Simulation summary

| formula | functional | remark | net moment [μB per atom] |
|---|---|---|---|
| Co3Al2Si3O12 garnet | r2SCAN+D4 | in its own antiferromagnetic order | 0.00 |